Calculated properties

1. bare Ru(0001) versus methylated amorphous SiO2 (a model of SiOCH), with 2.8 Si-CH3 and 1.4 OH per nm², initial uptake of dicarbonyl(cyclopentadienyl)(ethyl)ruthenium after the inhibitor aniline (100 Pa; a full layer wherever it stays), precursor at 10 Pa: transition-state theory on rev-vdW-DF2//r²SCAN+rVV10 (no better than guessing on published processes) (remark: this method missed its lab check on sticking probabilities; first steps on ideal surfaces, not a film's selectivity; one patch of a glass that a learned potential made; the slab may have a lower form; this approach missed its lab check on selectivity; uptake on Ru(0001) may be too high; uptake on SiOCH is rough) log10 of the ratio of the uptake rate on Ru(0001) to that on SiOCH at 150 °C 14.3, log10 of the ratio of the uptake rate on Ru(0001) to that on SiOCH at 250 °C 11.8, log10 of the ratio of the uptake rate on Ru(0001) to that on SiOCH at 350 °C 10.4
2. zinc blende AlN co-doped with 4.17% Zn and 4.17% Zr on the cation sites, stress-free, one quasi-random Al44Zn2Zr2N48 cell: HSE06 on r²SCAN+rVV10 geometries (remark: this method missed its lab check) calculated electronic band gap (counting any defect levels) 3.2 eV
3. CsCl-type RuSi(110) slab with Ru/Si termination and a NH<sub>2</sub> adsorbate layer, 0.97 nm² cell: r²SCAN+rVV10//rev-vdW-DF2 (remark: not checked against measurements) mean reaction energy per adsorbate for forming the adlayer from NH<sub>3</sub>(g) and H<sub>2</sub>(g), at 14.4 nm⁻² 0.24 eV
4. Ni(111) slab with adsorbed atomic Zn: rev-vdW-DF2 (remark: this method missed its lab check) E<sub>ad</sub> (negative = bound) -1.52 eV, formation energy relative to Zn(s) -0.41 eV
5. wurtzite GaN with Lu on 25% of the cation sites, stress-free, one quasi-random Ga36Lu12N48 cell: r²SCAN+rVV10 (remark: not checked against measurements) longitudinal acoustic velocity along c (open circuit) 6.19 km/s
6. amorphous GaZnO_x (Ga/Zn = 1/5), Zn atom (with a share of the trapped electrons; neighbours O at 2.07, 2.17 and 2.21 Å; H at 1.74 Å; nearest metal Zn at 2.43 Å; 1.69 Å from the defect) at an O vacancy holding one H (charge -1; as H on metal; the missing O was bonded to 4 Zn; nearest metals Zn at 1.7 Å, Zn at 2.1 Å, Zn at 2.2 Å, Zn at 2.7 Å and Ga at 3.1 Å): HSE06 on r²SCAN geometries (remark: such values missed their lab check; a learned potential made the glass; it may ionize in a larger cell; metals trap two of the electrons, and in HSE06 such forms are almost never as stable as charge +1) electric quadrupole interaction constant C_Q(⁶⁷Zn) -14.6 MHz, quadrupole asymmetry parameter η 0.67
7. substitutional Pt at the Ru site 2.1 Å below the Al/Ru-terminated RuAl(110) surface: rev-vdW-DF2 (remark: this method missed its lab check on pure metals) reaction energy ΔE for host + Pt(s) → Pt-substituted host + Ru(s) -1.29 eV, segregation energy E<sub>seg</sub> with respect to the same type of site at a depth of 4.2 Å (negative if this site is favoured) 0.04 eV
8. amorphous GaZnO_x (Ga/Zn = 1/2), Zn atom (neighbours O at 1.91, 1.98, 2.00 and 2.04 Å; nearest metal Zn at 2.73 Å; 3.41 Å from the defect) at interstitial H (charge 0; as H on metal; nearest metals Zn at 1.7 Å, Ga at 1.9 Å, Ga at 2.7 Å, Zn at 2.9 Å and Ga at 2.9 Å): HSE06 on r²SCAN geometries (remark: a learned potential made the glass; the structure isn't a minimum in HSE06; the isotropic part lacks core polarization; this form is never the stable one in HSE06) Fermi contact term a<sub>iso</sub> for ⁶⁷Zn -5.5 MHz, zinc-67 principal hyperfine parameter A of smallest magnitude -4.8 MHz, principal ⁶⁷Zn HFCC (middle in magnitude) -5.6 MHz, largest-magnitude ⁶⁷Zn A-tensor principal component -6.2 MHz
9. bare NiSi(010), in the setting Pnma, whose b is the shortest axis, C atom (in C5H5Mg; bonded to H, 2 C and Mg; one of 5 alike) of reacted MgCp2 (split into C5H5Mg (on Ni) and C5H5 (on Ni and Si)), coverage 0.89 per nm²: r²SCAN+rVV10 (remark: the thin slab distorts; the surface is metastable, as it has a lower form; other products may be lower) bonded C–H distance 1.08 Å, C–C bond length 1.42 Å, bonded C–Mg distance 2.33 Å, z − z(top heavy atom of the adsorbate-free surface) 4.1 Å
10. amorphous InGaZnO<sub>4</sub> with a low mass density of 5.53 g cm⁻³, O atom (bonded to 3 Ga; to 4 Ga without the defect; 2.17 Å from the defect) at an O vacancy holding one H (charge +1; as H on metal; the missing O was bonded to 3 Ga and 1 Zn; nearest metals Ga at 2.1 Å, Zn at 2.2 Å, Ga at 2.4 Å, Ga at 2.5 Å and Ga at 3.1 Å): r²SCAN (remark: such values missed their lab check; a learned potential made the glass; the structure isn't a minimum in HSE06) ¹⁷O quadrupole coupling constant (C_Q) 6.16 MHz, quadrupole asymmetry parameter η 0.22
11. Gd,Si-codoped polar orthorhombic (Pca2_1) ZrO<sub>2</sub> with Gd on 12.5% and Si on 6.25% of the cation sites and compensating vacancies on 3.12% of the O sites, stress-free, one quasi-random Zr26Gd4Si2O62 cell, single domain, axis 1 the long one and 3 along the polarization as counted from fluorite: HSE06 (remark: not checked against measurements; the polar phase is strongly distorted; functionals disagree widely) piezoelectric coefficient d<sub>33</sub> -2.7 pm/V, effective d33,f of a film clamped by its substrate, along c -3.85 pm/V
12. SiH2(NMe2)2 adsorbed on bare monoclinic HfO2(-111), coverage 0.76 per nm², intact: r²SCAN+rVV10 shortest N(adsorbate)-Hf(surface) bond length 2.26 Å, shortest Si(adsorbate)-O(surface) bond length 1.76 Å, largest Δr(Si–N) upon adsorption 0.219 Å, largest Δr(C–N) upon adsorption 0.034 Å
13. Si–H bond cleavage by H2O in the Si(SiH<sub>3</sub>)(SnH<sub>3</sub>)(OH)–H cluster model of SiGeSn in aqueous solution, 3 further explicit waters, in pure water, an alternative to the lowest path found, associative path: ωB97M-V/C-PCM//B3LYP-D4 (remark: this method missed its lab check; a structure keeps a stray imaginary mode) Gibbs free energy barrier at 25 °C (largest rise from the reactants or any preceding minimum) 121.0 kJ/mol
14. 3C-SiC (F-43m) with B on 0.926% of the C sites (4.5×10²⁰ cm⁻³), periodic array of neutral dopants, at the undoped r2SCAN lattice, no spin-orbit coupling: LAK on r²SCAN geometries (remark: not checked against measurements; its carriers are neither clearly free nor bound; the valence band edge is ill-defined) ΔE<sub>VBM</sub> (doped − undoped, lowest sublevel, minority spin) -0.128 eV, spectral weight of the lowest-lying minority-spin level derived from the valence-band edge 50 %, minority-spin VB edge shift (doped − undoped), second-lowest split level 0.235 eV, VBM spectral weight in the second lowest of its split levels (minority spin) 48 %
15. germanium-doped ZrO<sub>2</sub> in the polar Pca2_1 phase, Ge on 6.25% of cation sites, (111) film at +1% biaxial strain, one quasi-random Zr30Ge2O64 cell, single domain, axis 1 the long one and 3 along the polarization as counted from fluorite: r²SCAN (remark: not checked against measurements) elastic stiffness constant C<sub>44</sub> 75 GPa, elastic stiffness constant C<sub>55</sub> 39 GPa, elastic stiffness constant C<sub>66</sub> 82 GPa
16. Cl on O's site in amorphous Ga-Zn oxide (Ga:Zn = 5:1), at an O site originally bonded to Ga at 1.90 Å, Ga at 1.92 Å, Zn at 2.01 Å, Zn at 2.12 Å: HSE06 (remark: a learned potential made the glass; not checked against measurements; one site in one model) reaction energy for filling the oxygen vacancy with ½Cl<sub>2</sub> (charge state 0 → +1, Fermi level at the CBM, negative if favorable) -0.50 eV, reaction energy for filling the oxygen vacancy with ½Cl<sub>2</sub> (charge state +2 → +1, Fermi level at the CBM, negative if favorable) -2.20 eV
17. isolated Ar⁰–Bi⁰ atom pair, lowest electronic state found, relative to the separate atoms: scalar-relativistic MP2 (remark: not checked against measurements) E<sub>int</sub> at R = 0.9 Å 290.6 eV
18. gaseous CrO2Me2⁻, doublet, anion of: dimethyldioxochromium: ωB97X-D3(BJ) Cr Hirshfeld charge 0.53 e, per-atom O Hirshfeld charge -0.49 e, Hirshfeld charge per methyl ligand -0.28 e, Hirshfeld N<sub>α</sub> − N<sub>β</sub> for the Cr atom 1.05, Hirshfeld spin density on each oxygen atom -0.04, Hirshfeld spin population per CH3 ligand 0.01
19. Sr_Hf at the 180° domain wall on (010) in polar orthorhombic HfO<sub>2</sub> (space group Pca2_1), with the tetragonal pattern reversed and the polar layers in register, which is locally Pbca, charge -2, defect at (0, 0, 0) of the non-polar parent's cell, one defect per 53 Å² of wall: r²SCAN on r²SCAN+rVV10 geometries (remark: not checked against measurements; uncorrected for its images' field, which can attract the wall) defect–domain-wall binding energy (positive = attractive) 0.108 eV, magnitude of the defect energy difference between the two domains 0.000 eV
20. Al/Sc-terminated Al<sub>3</sub>Sc(111) with adsorbed CH<sub>3</sub>CCHCCH<sub>2</sub>: RPBE//rev-vdW-DF2 (remark: the same calculation in rev-vdW-DF2 missed its lab check) E<sub>f</sub> (vs. CH<sub>4</sub>(g), H<sub>2</sub>(g)) 6.49 eV
21. organosilicate glass (SiCOH) with one methyl group to each Si (modelled as Si22C22O33H66), reaction Si-O + NH3 → Si-NH2 + H-O of one molecule with one Si-O bond, at one 1.63 Å bond picked as typical, with the attacked Si bonded to 3 O and 1 C, and the leaving O to 2 Si at an angle of 133° to the bond: PBE0-D3(BJ) on r²SCAN+rVV10 geometries (remark: barely checked against measurements; the glass is a bond-switching model; probably about 0.2 eV too low, to judge by coupled cluster on molecules) transition-state energy relative to the gas-phase molecule and pristine glass 1.59 eV, transition-state energy above the molecule's lowest state beside the bond 1.70 eV
22. gas-phase reaction cyclo[CH2CH2CH2CH2CH2] → cyclo[CH2CH2CH2CH2CH] + H: ωB97M(2)//PBE0-D3(BJ) enthalpy of reaction at 298 K 403.4 kJ/mol
23. surface reaction CHCOH_ads → CCOH_ads + H_ads on single-crystal Rh(211): harmonic transition-state theory on optB88-vdW//rev-vdW-DF2 (remark: the same calculation in rev-vdW-DF2 missed its lab check on barriers) log₁₀ of the forward rate constant k<sub>f</sub> (s⁻¹) at 200 °C 10.0, log₁₀ of the forward rate constant k<sub>f</sub> (s⁻¹) at 300 °C 10.6, log₁₀ of the forward rate constant k<sub>f</sub> (s⁻¹) at 400 °C 11.0, log10 of the reverse rate coefficient in s⁻¹ per surface site at 300 °C, for unit coverages of the reacting species 7.9, common logarithm of the reaction probability per molecule striking the surface from the gas at 300 °C 0.0
24. CH<sub>2</sub>N* → HCN* + H* on the Si-terminated tetragonal WSi<sub>2</sub>(112) surface: harmonic transition-state theory on rev-vdW-DF2 (remark: this method missed its lab check on barriers; the surface itself rearranges; the barrier may be too low, as DFT didn't follow the whole path) log10 of the reverse rate coefficient in s⁻¹ per surface site at 300 °C, for unit coverages of the reacting species 3.8